Simulation summary

CCSD(T)//PBE0-D3(BJ) run on gas-phase reaction CH2I2 → CHI2 + H finished: BDE_298 = 403.8 kJ mol⁻¹
ωB97M(2)//PBE0-D3(BJ) run on gas-phase reaction W(NEt2)5 → W(NEt2)4 + NEt2 (remark: not checked against measurements) finished: BDE_298 = 178.1 kJ mol⁻¹
CCSD(T)//PBE0-D3(BJ) run on the gas-phase reaction RhCp(CO)(PF3) → RhCp(CO) + PF3 (remark: not checked against measurements; a ground state's spin is unsure) finished: BDE_298 = 240.4 kJ mol⁻¹
ωB97M-V//PBE0-D3(BJ) run on gas-phase reaction AuMe(C2H4) → AuMe + C2H4 (remark: this method missed its lab check) finished: BDE_298 = 115.8 kJ mol⁻¹, Gibbs free energy of reaction at 298 K and 1 bar = 76 kJ mol⁻¹, Gibbs free energy of reaction at 500 K and 1 bar = 48 kJ mol⁻¹, Gibbs free energy of reaction at 700 K and 1 bar = 21 kJ mol⁻¹
ωB97M(2)//PBE0-D3(BJ) run on gas-phase reaction SnHCl3 → SnHCl2 + Cl finished: BDE_298 = 368.9 kJ mol⁻¹
PBE0-D3(BJ) run on gas-phase reaction MoH6 → MoH5 + H (remark: not checked against measurements) finished: BDE_298 = 249.1 kJ mol⁻¹, entropy change of the reaction at 298 K and 1 bar = 130 J/(mol K)
CCSD(T)//PBE0-D3(BJ) run on gas-phase reaction AlH2(NMe2) → AlH2 + NMe2 (remark: not checked against measurements) finished: BDE_298 = 403.7 kJ mol⁻¹
ωB97M-V//PBE0-D3(BJ) run on the gas-phase reaction CuEt → Cu + Et finished: BDE_298 = 217.6 kJ mol⁻¹, Gibbs free energy of reaction at 298 K and 1 bar = 178 kJ mol⁻¹, Gibbs free energy of reaction at 500 K and 1 bar = 151 kJ mol⁻¹, Gibbs free energy of reaction at 700 K and 1 bar = 124 kJ mol⁻¹
ωB97M-V//PBE0-D3(BJ) run on gas-phase reaction ZrPhCl3 → ZrCl3 + Ph (remark: not checked against measurements) finished: BDE_298 = 331.2 kJ mol⁻¹, Gibbs free energy of reaction at 298 K and 1 bar = 282 kJ mol⁻¹, Gibbs free energy of reaction at 500 K and 1 bar = 246 kJ mol⁻¹, Gibbs free energy of reaction at 700 K and 1 bar = 211 kJ mol⁻¹
ωB97M-V//PBE0-D3(BJ) run on the gas-phase reaction Zr(iPr)(NMe2)3 → Zr(NMe2)3 + iPr (remark: not checked against measurements) finished: BDE_298 = 271.1 kJ mol⁻¹, Gibbs free energy of reaction at 298 K and 1 bar = 215 kJ mol⁻¹, Gibbs free energy of reaction at 500 K and 1 bar = 176 kJ mol⁻¹, Gibbs free energy of reaction at 700 K and 1 bar = 138 kJ mol⁻¹
ωB97M(2)//PBE0-D3(BJ) run on the gas-phase reaction SbCl3(NCMe) → SbCl3 + MeCN, NCMe: acetonitrile (remark: not checked against measurements; a ligand is only loosely held) finished: BDE_298 = 27.9 kJ mol⁻¹
ωB97M-V//PBE0-D3(BJ) run on gas-phase reaction LaCl2(NH2) → LaCl2 + NH2 (remark: not checked against measurements) finished: BDE_298 = 426.3 kJ mol⁻¹, Gibbs free energy of reaction at 298 K and 1 bar = 383 kJ mol⁻¹, Gibbs free energy of reaction at 500 K and 1 bar = 353 kJ mol⁻¹, Gibbs free energy of reaction at 700 K and 1 bar = 323 kJ mol⁻¹
PBE0-D3(BJ) run on the gas-phase reaction GeCl3(NHMe) → GeCl3 + NHMe (remark: not checked against measurements) finished: BDE_298 = 308.6 kJ mol⁻¹, entropy change of the reaction at 298 K and 1 bar = 174 J/(mol K)
PBE0-D3(BJ) run on gas-phase reaction Mg(iBu)Cl → MgCl + iBu (remark: not checked against measurements) finished: BDE_298 = 235.8 kJ mol⁻¹, entropy change of the reaction at 298 K and 1 bar = 164 J/(mol K)
PBE0-D3(BJ) run on gas-phase reaction BBr3(OMe2) → BBr3 + Me2O (remark: this method missed its lab check) finished: BDE_298 = 52.5 kJ mol⁻¹, entropy change of the reaction at 298 K and 1 bar = 163 J/(mol K)
ωB97M(2)//PBE0-D3(BJ) run on gas-phase reaction Pt(PF3)2 → Pt(PF3) + PF3 (remark: not checked against measurements) finished: BDE_298 = 182.4 kJ mol⁻¹
r²SCAN-D4//PBE0-D3(BJ) run on the gas-phase reaction ZnMe(OiPr) → Zn(OiPr) + Me (remark: the same calculation in ωB97M-V missed its lab check) finished: BDE_298 = 293.6 kJ mol⁻¹
r²SCAN-D4//PBE0-D3(BJ) run on gas-phase reaction SnH2(NHMe2) → SnH2 + HNMe2 (remark: not checked against measurements) finished: BDE_298 = 111.5 kJ mol⁻¹
ωB97M(2)//PBE0-D3(BJ) run on gas-phase reaction YCl3(AsH3) → YCl3 + AsH3 (remark: not checked against measurements) finished: BDE_298 = 73.2 kJ mol⁻¹
ωB97M-V//PBE0-D3(BJ) run on gas-phase reaction Ge(SiH3)4 → Ge(SiH3)3 + SiH3 finished: BDE_298 = 290.3 kJ mol⁻¹, Gibbs free energy of reaction at 298 K and 1 bar = 238 kJ mol⁻¹, Gibbs free energy of reaction at 500 K and 1 bar = 201 kJ mol⁻¹, Gibbs free energy of reaction at 700 K and 1 bar = 164 kJ mol⁻¹
ωB97M(2)//PBE0-D3(BJ) run on the gas-phase reaction GaF → Ga + F (remark: not checked against measurements) finished: BDE_298 = 581.3 kJ mol⁻¹
ωB97M-V//PBE0-D3(BJ) run on gas-phase reaction SeEtCl → SeCl + Et finished: BDE_298 = 253.6 kJ mol⁻¹, Gibbs free energy of reaction at 298 K and 1 bar = 204 kJ mol⁻¹, Gibbs free energy of reaction at 500 K and 1 bar = 170 kJ mol⁻¹, Gibbs free energy of reaction at 700 K and 1 bar = 137 kJ mol⁻¹
r²SCAN-D4//PBE0-D3(BJ) run on the gas-phase reaction HfCl3(SMe) → HfCl3 + SMe (remark: not checked against measurements) finished: BDE_298 = 363.9 kJ mol⁻¹
CCSD(T)//PBE0-D3(BJ) run on gas-phase reaction ZnMe(NEtMe) → Zn(NEtMe) + Me (remark: the same calculation in ωB97M-V missed its lab check) finished: BDE_298 = 328.1 kJ mol⁻¹